Computed values

Within r2SCAN+U, AlNiK2F6 in I4/mmm (remark: the magnetic order is undecided) is found to have a magnetic moment of 0.1 μB/atom.
Within r2SCAN+U, CsFeO2 in Fd-3m is found to have a magnetic moment of 0.0 μB/atom.